{"formula": "ScTeCl", "case": "sheet, +3.6% uniaxial strain in its plane, at right angles to a shortest lattice vector, other dimensions held", "xc": "r²SCAN", "energy difference ΔE with respect to the unstrained lattice [meV/atom]": 1.448, "uniaxial stress (tension positive) [N/m]": 0.273}
{"formula": "AlInSb2", "sg": "P-4m2, tetragonal", "case": "(001) in-plane biaxial strain of -0.75%", "xc": "PET-MAD-S 1.6 (machine-learned potential)", "average volume per atom [Å^3/atom]": 32}
{"formula": "ZnCdMg2Te4", "sg": "Pm, monoclinic", "case": "ordered, space group Pm, 62% unlike pairs", "xc": "r2SCAN+D3(BJ)-ATM", "remark": "doubtful: it includes the strain energy of another functional's geometry", "ΔE relative to the Pm ordered structure (46% unlike pairs) [meV/atom]": 2.087}
{"formula": "LaB6", "sg": "Pm-3m, cubic", "case": "at p = 7.5 GPa", "xc": "GGA-PBEsol", "density of states N(E) averaged over approximately E_F ± 0.2 eV [states/eV per atom]": 0.119}
{"formula": "SnZrSrBaO6", "sg": "F-43m, cubic", "case": "(001) in-plane biaxial strain of +1%", "xc": "DFT-LDA", "energy difference ΔE with respect to the unstrained lattice [meV/atom]": 2.894, "mean in-plane stress (negative in compression) [GPa]": 3.533}
{"formula": "Ni2CoSi6", "sg": "Cmmm, orthorhombic", "xc": "GFN1-xTB (tight binding)", "relative energy vs. I4/mmm ordering [meV/atom]": -0.825}
{"formula": "MoTaTe4", "case": "two-dimensional structure, biaxial in-plane strain ε = +2%", "xc": "GGA-PBEsol", "density of states N(E) averaged over approximately E_F ± 0.2 eV [states/eV per atom]": 0.760}
{"formula": "W4MoN5", "sg": "P-6m2", "case": "-1.6% biaxial strain in the (0001) plane", "xc": "GGA-PBEsol", "mean in-plane stress (negative in compression) [GPa]": -11.74}
{"formula": "cubic TiSrO3", "measured": "band gap = 3.2 eV (cubic perovskite)", "xc": "GW (G0W0 from PBE)", "computed electronic band gap [eV]": 3.3}
{"formula": "Sr2ScNbO6", "sg": "I4/m", "case": "+3% uniaxial strain along [100]", "xc": "r2SCANh", "computed electronic band gap [eV]": 4.2}
{"formula": "NiCoGeSi", "sg": "P2_1, monoclinic", "case": "+3.6% uniaxial deformation along [010]", "xc": "DFT-LDA", "density of states N(E) averaged over approximately E_F ± 0.2 eV [states/eV per atom]": 0.454, "energy difference ΔE with respect to the unstrained lattice [meV/atom]": 7.579, "uniaxial stress (tension positive) [GPa]": 5.483}
{"formula": "cubic perovskite KNiF3", "sg": "Pm-3m", "case": "-2.4% uniaxial strain along [110]", "xc": "GGA-PBE", "average volume per atom [Å^3/atom]": 13}